Calculated properties

When cubic TiMnCoSn (F-43m) ((001) plane strained biaxially by +3%, remaining dimensions unchanged) is calculated with PET-OMat-S (machine-learned potential) (remark: without LO-TO splitting), the highest Γ-point phonon frequency is 233 cm⁻¹.
When rhombohedral Nb3Ta2Mo2 (R-3m) is calculated with r²SCAN+SOC, the density of states N(E) averaged over approximately E_F ± 0.2 eV is 0.940 states/eV per atom.
We ran HSE06 on Cd3SnS2Se2 (Cmmm) (on the lattice of Pb3SnS2Se2) and found that its density of states N(E) averaged over approximately E_F ± 0.2 eV is 0.089 states/eV per atom.
When trigonal Ba2Mg2O2SeTe (P3m1) is calculated with HSE06, the calculated electronic band gap is 2.99 eV.
We ran MS2 on γ-H4NBr (P4/nmm) (+0.75% [100] uniaxial strain) and found that its calculated electronic band gap is 5.02 eV.
When hexagonal Mo2SnC (P-6m2) (keeping the Mo2GaC lattice) is calculated with PBEsol, the phonon resistivity ρ_ph perpendicular to c at T = 300 K is 22.41 uOhm cm, the phonon-limited electrical resistivity ρ_c at 300 K is 34.59 uOhm cm, the electron-phonon coupling constant λ is 0.878 and the electron mean free path (EMFP) at 300 K is 3.048 nm.
We ran HSE06 on tetragonal Rb2PdF5 (P4/mmm) and found that its calculated electronic band gap is 0.00 eV.
We ran r2SCAN on tetragonal Li2MgZnAs2 (P-4m2) ((1,1) superlattice) and found that its atomic volume is 18.3 A^3/atom.
We ran PBEsol0+SOC on rhombohedral Cd2Pb2SeTe3 (R3m) (keeping the Cd2Hg2SeTe3 lattice) and found that its calculated E_g (direct) is 1.819 eV.
We ran HSE06 on rhombohedral Cd4Zn3S6Se (R3m) and found that its lowest zone-centre optic mode frequency (negative when imaginary) is 25.72 cm⁻¹.
We ran GFN1-xTB (tight binding) on tetragonal TiSi3C4 (P-4m2) and found that its directionally averaged hole effective mass (harmonic mean) is 1.223 m₀, its isotropic shear modulus μ (Hill approximation) is 85.69 GPa, its VRH Young's modulus is 222.7 GPa, its C11 is 362.7 GPa and its C12 is 75.32 GPa.
When rhombohedral Pb3MgPtTe5 (R3m) is calculated with PBEsol, the ΔE_f is -0.36 eV atom⁻¹.
We ran QSGW on 1T-hafnium(IV) sulfide (P-3m1) (ε_biax = +1.5% in the (0001) plane) and found that its calculated E_g (direct) is 3.234 eV.
When monoclinic Ba2LaNbO6 (C2/m) is calculated with LC-ωPBE, the calculated E_g (direct) is 10.17 eV.
We ran HSEsol on tetragonal Ti2Pt2NiCuAl2 (P-4m2) (-3% [001] uniaxial strain) and found that its atomic volume is 13.7 A^3/atom.
When monoclinic Ga2Al2As3Sb (C2) (ε_biax = -2% in the (001) plane) is calculated with PBEsol, the lowest zone-centre optic mode frequency (negative when imaginary) is 67.44 cm⁻¹.